Calculated properties

An O atom (bonded to 2 In and 1 Ga at 1.97 to 2.08 Å) in amorphous InGaZnO4 of low density (5.24 g/cm³) (defect-free, quenched sample 6) was studied in r2SCAN meta-GGA (remark: such values missed their lab check; a learned potential made the glass), where its ¹⁷O QCC (C_Q) equals 4.80 MHz and its quadrupolar asymmetry parameter ηQ equals 0.23. Within r2SCAN-D4/SMD//B3LYP-D4, the reaction of Br2 with In(OH)2(NH2)(H2O) in water to give NH2Br and InBr(OH)2(H2O) (undissociated species, c = 1 mol/L, pure H2O as implicit solvent only) (remark: checked against only a few measurements) is found to have a free energy of reaction ΔGr (T = 25 °C) of -24.8 kJ/mol. Within harmonic transition-state theory on optB88-vdW//rev-vdW-DF2, the reaction dmpd* → CH3C(CH)CHC(CH2)CH3* + H* on Ru(0001) (dmpd: 2,4-dimethylpentadienyl) (remark: the same calculation in rev-vdW-DF2 missed its lab check on barriers) is found to have a log10 of the forward rate constant in s⁻¹ at 200 °C of 10.1, a log10 of the forward rate constant in s⁻¹ at 300 °C of 10.6, a log10 of the forward rate constant in s⁻¹ at 400 °C of 11.0 and a log10 of the backward rate constant in site⁻¹ s⁻¹ at 300 °C and unit coverages of 6.6. Within rev-vdW-DF2//r2SCAN+rVV10, the etch step *PtF + *F → PtF2(g) (the Pt is an adatom, and takes F from the terrace) on Pt(111) bearing 3.7 terrace F per nm² (1.07 nm² supercell) (remark: not checked against measurements; its electronic state is in doubt; the open-shell product is less sure; the product is barely a minimum) is found to have an energy change on desorption of the gaseous product of 2.18 eV. Sb interstitial in a-Ta2N (relaxation started from the biggest holes in the network, averaged over sites) was studied in r2SCAN meta-GGA (remark: a learned potential made the glass), where its Bader charge of Sb at the saddle point of the lowest-barrier hop equals -0.98 e, its VB(Sb) at the TS of the lowest-Ea hop equals 24.1 Å3, its magnetic moment of Sb at the saddle point of the jump with the lowest migration barrier equals 0.0 μB and its shortest interatomic distance to Sb at the saddle point of the minimum-barrier jump equals 2.60 angstrom. interstitial H near the interface of amorphous Al2O3 on amorphous SiO2 (0.3 Å into the amorphous SiO2 from interface 2, bonded to 1 O at charge +1, bonded to 1 Al at charge -1) was studied in HSE06 hybrid DFT (remark: one site in one model; the H stays a proton, with its electrons on the stack's own atoms; this method missed its lab check), where its isotropic part of the 29Si hyperfine tensor at the atom with the largest spin, charge state 0 equals -1227.8 MHz. Within RPBE//rev-vdW-DF2, the reaction Ir(acac)3* + O* → Ir(acac)2* + CH3C(O)2CHC(CH3)O* on Ir(211) (acac: acetylacetonate) (remark: the path may rise further; only an estimate, as no saddle converged; further bonds break past the saddle) is found to have an energy barrier measured from the isolated adsorbed reactants of 2.76 eV. Within r2SCAN meta-GGA, the N-N pair (N_i–N_i) in monoclinic hafnium dioxide (charge -2, on the O site with 3 Hf at 2.04 to 2.14 Å, atom: O with 4 Hf at 2.10 to 2.57 Å, 2 N at 2.31 to 2.65 Å and 3 O at 2.39 to 2.56 Å, part of the defect) is found to have a ground-state q_Bader(O) of -1.29 e. Within B2GP-PLYP-D3(BJ)//ωB97X-D3(BJ), the gas-phase dissociation EtC≡CEt → CH3CH2CCCH2 + CH3 (parent molecule: 3-hexyne) (remark: not checked against measurements) is found to have a bond cleavage energy at 0 K of 3.21 eV. the gas-phase dissociation TaMeCl → TaCl + CH3 was studied in r2SCAN-D4//ωB97X-D3(BJ) (remark: not checked against measurements; includes a large, rough spin-orbit shift; a ground state's spin is unsure), where its bond cleavage energy at 0 K equals 3.19 eV. SiMe2Cl2 adsorbed on amorphous SiO2 with 4.1 OH per nm² (associative (non-dissociative) adsorption at 0.69 nm⁻²) was studied in r2SCAN+rVV10 (remark: one small patch, and a learned potential made the glass; the surface is metastable, as it has a lower form), where its distortion energy of the surface on adsorption equals 0.09 eV, its adsorbate deformation energy equals 0.02 eV, its interaction energy of adsorbate and substrate frozen in their adsorbed geometries equals -0.89 eV and its nonlocal dispersion contribution to the adsorption energy equals -0.38 eV. the reaction Rh(CH2CHCH2)3* + O* → Rh(CH2CHCH2)2* + CH2CHCH2O* on Rh(111) precovered with 5.7 CO per nm² (supercell area of 1.57 nm²) was studied in optB88-vdW//rev-vdW-DF2 (remark: the same calculation in rev-vdW-DF2 missed its lab check on clean surfaces' barriers; the barrier may be too low, as DFT didn't follow the whole path; DFT didn't follow the whole path), where its energy barrier measured from the isolated adsorbed reactants equals 1.51 eV and its reverse activation barrier from the separately adsorbed products equals 2.95 eV. W on In's site with added H near the interface of amorphous HfO2 on amorphous In3GaZn2O8 (1.3 Å into the amorphous In3GaZn2O8 from interface 1) was studied in HSE06 hybrid DFT (remark: one site in one model; its depth differs with its charge; this method missed its lab check), where its isotropic part of the 183W hyperfine tensor at the atom with the largest spin, charge state +3 equals -4.0 MHz. the Ar + Tc system (two neutral atoms in free space) (lowest electronic state found, classical scattering, repulsive part of the potential, vs. center-of-mass energy) was studied in scalar-relativistic MP2 (remark: not checked against measurements), where its momentum-transfer cross section at 100 eV equals 3.95 Å², its momentum-transfer cross section at 300 eV equals 2.42 Å², its momentum-transfer cross section at 1000 eV equals 1.27 Å² and its momentum-transfer cross section at 3000 eV equals 0.613 Å². Within r2SCAN meta-GGA, a regular Si-Si bond near the interface of SiO2 on Si(001) (0.2 Å into the amorphous SiO2 from interface 2, total charge 0, reaction: Si-Si + HCl → Si-Cl + H-Si) (remark: one path at one site in one model; an end point may not be fully relaxed; not checked against measurements) is found to have an initial-state energy relative to the isolated neutral site and gas-phase HCl of 0.18 eV. An Al atom (bonded to 3 O and Al of the surface) of the adsorbed product of the step O-H* + (O)2AlCl* → (O)3Al* + HCl (earlier: AlCl3 monomer binds at O-H and loses Cl as HCl, then the grafted group loses Cl as HCl to another O-H) on hydroxyl-terminated α-Al2O3(0001) at a bridging OH coverage of 15.3 nm⁻² (coverage 0.73 × 10¹⁴ cm⁻²) was studied in HSE06 ΔSCF on r2SCAN+rVV10 geometries (remark: not checked against measurements; the product may have lower forms), where its Al 2p3/2 binding energy shift relative to Al bonded to 3 Cl in gas-phase AlCl3 equals -5.27 eV.